| Compound | Space group | System | Functional | Remark | Result |
|---|---|---|---|---|---|
| platinum silicide | Pnma, orthorhombic | random vacancies on the Si sublattice, 12% of Si sites, equivalent to 6.0 per 100 total lattice sites | r2SCAN on PBEsol geometries | the perfect host distorts too; a cell changed shape, which a film might not allow | density of states at the Fermi level 0.23 states/(eV atom) |
| IrAl | Pm-3m, cubic | freestanding 1.06 nm thick membrane with (110) surface orientation, made, 5 layers of atoms, upper face decorated with ordered hydrogen adatoms at an areal density of 7.9 nm⁻² | PBEsol on rescaled r2SCAN geometries | - | density of states at the Fermi level (per atom of the conductor) 0.244 states/(eV atom) |
| vanadium trialuminide | I4/mmm, tetragonal | random vacancies on the Al sublattice, D022 structure, 6.2 per 100 lattice sites, or 8% of the Al sites, begun with parallel moments | GGA-PBEsol | a cell changed shape, which a film might not allow | density of states at the Fermi level 0.62 states/(eV atom) |
| Al3Lu | Pm-3m | randomly placed Lu atoms on Al sites, 5.8 per 100 lattice sites, or 8% of the Al sites | LDA on PBEsol geometries | - | density of states at the Fermi level 0.44 states/(eV atom) |
| nickel monosilicide | Pnma, orthorhombic | N atoms randomly occupying interstitial sites, concentration of 3.1 per 100 host sites | LDA on PBEsol geometries | a cell changed shape, which a film might not allow | density of states at the Fermi level 0.29 states/(eV atom) |
| NiAl | Pm-3m | free-standing 1.46 nm diameter [110] nanowire, 58 atoms per repeat, as Al29Ni29 | PBEsol on rescaled r2SCAN geometries | a slightly lower magnetic state may exist | density of states at the Fermi level 0.548 states/(eV atom) |
| RuAl | Pm-3m | free-standing 0.21 nm thick (110) film, 1 atomic layer | RPBE on rescaled r2SCAN geometries | - | density of states at the Fermi level 0.890 states/(eV atom) |
| copper | Fm-3m, cubic | freestanding nanowire (growth direction [100], diameter 1.35 nm), 45 atoms per unit cell | RPBE on rescaled r2SCAN geometries | - | density of states at the Fermi level 0.288 states/(eV atom) |
| tungsten disilicide | I4/mmm, tetragonal | random distribution of Si on the W sublattice, 17% of W sites, equivalent to 5.8 per 100 total lattice sites | GGA-PBEsol | - | density of states at the Fermi level 0.24 states/(eV atom) |
| HfN | Fm-3m | randomly placed C atoms on N sites, 5.8 per 100 lattice sites, or 12% of the N sites | LDA on PBEsol geometries | - | density of states at the Fermi level 0.31 states/(eV atom) |
| copper dialuminide | I4/mcm, tetragonal | freestanding nanowire (growth direction [100], diameter 1.48 nm), 72 atoms per unit cell, composition Al48Cu24 | r²SCAN | partly reconstructed from the ideal cut | density of states at the Fermi level 0.279 states/(eV atom) |
| iridium | Fm-3m, cubic | random distribution of P on the Ir sublattice, concentration of 5.8 per 100 host sites | LDA on PBEsol geometries | - | density of states at the Fermi level 0.91 states/(eV atom) |
| gold | Fm-3m, cubic | freestanding 2.38 nm thick membrane with (111) surface orientation, made, 10-layer slab | r²SCAN | - | density of states at the Fermi level 0.282 states/(eV atom) |
| titanium disilicide | Fddd, orthorhombic | H atoms randomly occupying interstitial sites, concentration of 6.2 per 100 host sites | r2SCAN on PBEsol geometries | - | density of states at the Fermi level 0.26 states/(eV atom) |
| W2N | I41/amd | randomly placed N vacancies, 3.1 per 100 lattice sites, or 9% of the N sites | LDA on PBEsol geometries | - | density of states at the Fermi level 0.51 states/(eV atom) |
| tungsten | Im-3m, cubic | freestanding 0.9 nm thick membrane with (110) surface orientation, made, 4-layer slab | RPBE on rescaled r2SCAN geometries | - | density of states at the Fermi level 0.695 states/(eV atom) |